First-principles data

Formula & Symmetry & System & Method & Remark & Result & expt. \\
\hline
potassium chromium disulfide & P$\bar{3}$m1 & (11$\bar{2}$0) surface plane, 7.2 Å film & r²SCAN & - & ionization energy 3.6 eV & - \\
WMoIrAg & Pmm2 & (010) surface plane, 20.2 Å film & v2-sregTM & - & work function 5.0 eV & - \\
yttrium orthoscandate & Pnma & (001) surface plane, 8.1 Å film & LDA & doubtful: it includes the strain energy of another functional's geometry & surface energy σ 1.7 J/m2 & - \\
HfCo$_2$Al$_5$ & I4/mmm & - & HSE06 & - & calculated bandgap energy 0.0 eV & - \\
Sn$_2$TiO$_4$ & P4$_2$/mbc & cadmium on the titanium site (Cd$_{Ti}$), 1 in 4 & PBEsol & - & lattice parameter a 8.339 Å; unit-cell edge length c 6.130 Å; average distance from the dopant site to its 6 nearest neighbors 2.249 Å; lattice volume change on a per-atom basis 0.289 % & - \\
Nb$_6$Mo$_5$Mn & Immm & - & HISS & - & D(E) averaged from about 0.4 eV below to about 0.4 eV above E$_F$ 0.568 states/eV per atom & - \\
CaAg$_3$In & I4mm & - & PET-OMAD-S (machine-learned potential) & - & second-order elastic constant C$_{11}$ 51.23 GPa; second-order elastic constant C$_{12}$ 64.47 GPa; second-order elastic constant C$_{13}$ 60.78 GPa; second-order elastic constant C$_{33}$ 102.9 GPa; second-order elastic constant C$_{44}$ 24.56 GPa & - \\
Hg$_3$STe$_2$ & Imm2 & (100) surface plane, 8.9 Å film & PBEsol & - & surface energy σ 0.2 J/m2 & - \\
Pb$_4$Sn$_4$SeS$_5$Te$_2$ & Fmm2 & - & PBEsol & - & heat of formation -0.4 eV atom⁻¹ & - \\
Al$_6$N$_5$P & P31m & carbon on the phosphorus site (C$_{P}$), 1 in 6 & PBEsol & - & substitution energy 2.3 eV & - \\
Ti$_2$MoNi & P4/mmm & - & r2SCAN+SOC & - & D(E) averaged from about 0.4 eV below to about 0.4 eV above E$_F$ 0.870 states/eV per atom & - \\
Sr$_2$Ga$_3$ & Cmcm & (001) surface plane, 8.6 Å film & PBEsol & - & calculated bandgap energy 0.0 eV & - \\
K$_2$LaO$_6$I & Fm$\bar{3}$m & - & LDA & doubtful: it includes the strain energy of another functional's geometry & heat of formation -1.8 eV atom⁻¹ & - \\
K$_3$CrH$_6$ & Fm$\bar{3}$m & neutral vacancy on the potassium sublattice (V$_{K}$) (6-fold site), 40-atom cell & PBEsol & - & cell spin magnetic moment 11 μ_B; largest local spin magnetic moment μ$_{spin}$ 2.094 μ_B & - \\
orthorhombic lanthanum titanium trioxide & - & strontium on the lanthanum site (Sr$_{La}$), 1 in 8 & OFR2 & doubtful: it includes the strain energy of another functional's geometry & substitution energy -0.1 eV & - \\
PtAgBi$_6$ & R$\bar{3}$ & (11$\bar{2}$0) surface plane, 10.5 Å film & HSE06 & - & calculated bandgap energy 0.0 eV & - \\
PdNi$_2$Al$_3$ & P4/mmm & (101) surface plane, 13.8 Å film & r²SCAN & - & surface energy σ 2.1 J/m2 & - \\
copper aluminium ditelluride & I$\bar{4}$2d & hafnium on the aluminum site (Hf$_{Al}$), 10% Hf & HSE06 & - & calculated max. energy gap near E$_F$ 1.151 eV; calculated E$_{LUMO}$ − E$_{HOMO}$ 1.151 eV; cell spin magnetic moment 1 μ_B; largest local spin magnetic moment μ$_{spin}$ 0.571 μ_B & undoped CuAlTe2 (I-42d): band gap 2.06 eV (approximate) \\
AlGeTe$_3$ & P$\bar{3}$1m & nanosheet, 1 layer & r²SCAN & - & ionization energy 5.5 eV & - \\
Au$_8$Ag & I4/mmm & - & EAM (force field) & - & atomic volume 17 Å^3/atom & - \\
ordered WS$_{0.25}$Te$_{1.75}$ & P3m1 & neutral vacancy on the tellurium sublattice (V$_{Te}$) (site 7 of 7), 36-atom cell, from the pure elements & LDA & doubtful: it includes the strain energy of another functional's geometry & formation energy E$_f$ 3.0 eV & - \\
HfZr$_3$Sb$_2$P$_2$ & P3m1 & (11$\bar{2}$0) surface plane, 9.5 Å film & AM05 & doubtful: it includes the strain energy of another functional's geometry & surface energy σ 1.8 J/m2 & - \\
Fe$_5$Co$_6$Al & Immm & (001) surface plane, 11.9 Å film & HSE06 & - & calculated bandgap energy 0.0 eV & - \\
Na$_3$Sr$_2$CaSb$_2$Bi & Amm2 & (010) surface plane, 7.0 Å film & vdW-DF2 & doubtful: it includes the strain energy of another functional's geometry & surface energy σ 0.6 J/m2 & - \\
Ge2Si & C2 & neutral Ge vacancy (site 4 of 4), 24-atom cell, Si-rich & PET-OMat-S (machine-learned potential) & - & formation energy E$_f$ 2.4 eV & - \\
In2AlGaP2As2 & P2 & - & PBEsol & - & atomic volume 24 Å^3/atom & - \\
CaLa$_2$Ni$_2$ & Cmmm & (110) surface plane, 12.1 Å film & r2SCAN+rVV10 & - & surface energy σ 1.0 J/m2 & - \\
LuPtAl & Pnma & (010) surface plane, 8.7 Å film & HSEsol+SOC & - & work function 4.2 eV & - \\
TiAg$_2$Cu$_3$Al$_4$ & Cm & neutral vacancy on the silver sublattice (V$_{Ag}$) (11-fold site), 30-atom cell, from the pure elements & PET-OMat-S (machine-learned potential) & - & formation energy E$_f$ 0.6 eV & - \\
ScAgTe$_2$ & P$\bar{4}$2$_1$m & neutral vacancy on the tellurium sublattice (V$_{Te}$), 32-atom cell, from the pure elements & r²SCAN & - & formation energy E$_f$ 2.5 eV & - \\
HfSn$_2$S$_2$Te$_2$Se$_2$ & Cm & - & rev-vdW-DF2 & - & theoretical density 6.083 g cm⁻³; mean nearest-neighbour (NN) spacing 2.695 Å; lattice parameter a 14.41 Å; length of lattice vector b 3.777 Å; unit-cell edge length c 9.230 Å; conventional unit-cell parameter β 103.9 ° & - \\
magnesium titanium trioxide & P$\bar{1}$ & - & r²SCAN & - & CBM effective mass 2.56 m_0 & - \\